Computed values

r²SCAN+rVV10 gives SrInAlSe4 (P4/nbm) a lowest hole effective mass in any crystal direction of 0.80 m_e, a largest principal effective mass of holes of 1.64 m_e, an abs(Ev↑ − Ev↓) of 0.00 eV and a separation ΔE between the top valence band and the next lower band at the hole band edge of 0.32 eV.